Computed values

Calculations on silver hexacyanocobaltate (Ag₃Co(CN)₆) (space group P3̄1m) with r2SCAN yield an energy of formation of 0.36 eV per atom.
With r2SCAN, we obtain for Cs₇KPdP (space group Pm) a density of 2.14 g/cm³, an energy above competing phases of 3 meV/atom, a cohesive energy of 1.48 eV/atom and a states at Fermi level of 0.89 per eV per atom.